Simulation summary

Si–O bond-breaking reaction in the etching of SiO2 by aqueous HF2⁻ with NH4⁺, modeled by the Si(OH)2F-OSi(OH)3 cluster, with 3 extra waters treated explicitly, 1 mol L⁻¹ preassembled etchant, via an associative path other than the lowest path identified / PBE0-D3(BJ)/SMD//B3LYP-D4 (remark: this method missed its lab check) / ΔG‡ at 25 °C (maximum rise in G from the reactants or any prior minimum) 47.0 kJ/mol
aqueous cleavage of the Si-C bond of SiF-CH2 at a corner of the cage Si4(CH2)6, whose other corners bear H (a cluster model of SiC) by water, neat H₂O, associative path, 3 added explicit H₂O / LC-ωPBE-D3(BJ)/SMD//B3LYP-D4 (remark: this method missed its lab check) / ΔG‡ at 25 °C (maximum rise in G from the reactants or any prior minimum) 197.0 kJ/mol / base-10 logarithm of the per-bond Eyring rate (s⁻¹) in neat water at 25 °C -21.7
aqueous cleavage of the Si-N bond of Si(NHSiH3)3-NH2 (a cluster model of silicon nitride) by HO2⁻ (keeping its O-O bond), 3 added explicit waters, c(etchant) = 1 mol/L, along the associative path / LC-ωPBE-D3(BJ)/SMD//B3LYP-D4 (remark: this method missed its lab check; ωB97M-V's Si-N barriers are far below those from measured etch rates) / ΔG‡ at 25 °C (maximum rise in G from the reactants or any prior minimum) 54.6 kJ/mol / common logarithm of the transition-state theory (TST) rate per bond per second in 1 molar etchant at 25 °C 3.2
aqueous-phase oxidation of the germanium–hydrogen bond in GeF3-H by peroxyacetic acid, explicit solvation by 3 extra waters, 1 molar etchant, oxidation in more than one elementary step / ωB97M-V/C-PCM//B3LYP-D4 (remark: this method missed its lab check; probably too high, as this functional overestimates saddles with a long O-O bond; ωB97M-V's barriers for Ge and SiGe are far above those from measured etch rates) / ΔG‡ at 25 °C (maximum rise in G from the reactants or any prior minimum) 110.4 kJ/mol / common logarithm of the transition-state theory (TST) rate per bond per second in 1 molar etchant at 25 °C -6.5